Computed values

When the (100) surface of La4Rh3 in I-43d is calculated with r2SCAN+rVV10 (remark: perhaps lowered by a distortion), the surface energy is 1.07 J/m2.
We ran r²SCAN on the (210) surface plane of thallium(I) metaborate (TlBO2) in P41, no. 76 (remark: perhaps lowered by a distortion) and found that its surface energy is 0.26 J/m2.
When the (111) surface plane of hafnium titanium nitride (Hf3TiN2) in Amm2, no. 38 is calculated with r²SCAN, the surface energy is 2.57 J/m2.
When the (111) surface plane of CaFe2O4-type NaO4Ru2 is calculated with r²SCAN, the surface energy is 1.40 J/m2.
We ran r2SCAN+rVV10 on the (31-1) surface of Ba2LaAg5S6 in C2/m and found that its surface energy is 0.61 J/m2.
We ran r2SCAN+rVV10 on the (001) surface plane of lithium tantalum oxide (Li2TaO3) in Immm, no. 71 and found that its surface energy is 1.25 J/m2.
When the (101) surface plane of lead zirconium tungsten oxide (Pb16Zr15WO48) in P1, no. 1 is calculated with r²SCAN, the surface energy is 1.16 J/m2.
When the (010) surface plane of hafnium tin carbide (Hf3SnC) in Cmcm, no. 63 is calculated with GGA-PBEsol, the surface energy is 1.87 J/m2.
When the (21-30) surface plane of wurtzite cadmium(II) telluride in P63mc, no. 186 is calculated with r²SCAN, the surface energy is 0.24 J/m2.
We ran r²SCAN on the (01-12) surface plane of Ca-Al compound Ca2Al7 in R-3m, no. 166 and found that its surface energy is 0.89 J/m2.
When the (210) surface plane of lead platinum selenide (PbPtSe) in P213, no. 198 is calculated with r²SCAN, the surface energy is 0.62 J/m2.
When the (321) surface plane of nickel aluminum silicide (Ni4Al3Si) in Im-3m, no. 229 (no spin) is calculated with r²SCAN, the surface energy is 1.79 J/m2.
When the (100) surface of Ni8Pd3As4 in Fm-3m (no spin) is calculated with r²SCAN, the surface energy is 1.59 J/m2.
We ran r²SCAN on the (100) surface plane of tau1-Al3Fe3Si2 and found that its surface energy is 1.78 J/m2.
When the (21-30) surface of GdPt2Zn3 in P6/mmm is calculated with r²SCAN, the surface energy is 1.41 J/m2.
When the (100) surface of orthorhombic CaZrO3 in Pnma is calculated with r²SCAN, the surface energy is 1.39 J/m2.